tetragonal B1 In1 Sb2 (P-4m2, tetragonal), -2% uniaxial strain along [100] | HSE06 hybrid DFT | electronic density of states near the Fermi level (within about 0.2 eV): 0.036 states/eV per atom | E(ε) − E(0): 3.310 meV atom⁻¹ | uniaxial stress σ (positive in tension): -2.057 GPa
orthorhombic Al3 Rh1 Ru3 Ta1 (Amm2, orthorhombic) | OFR2 | electronic density of states near the Fermi level (within about 0.2 eV): 0.305 states/eV per atom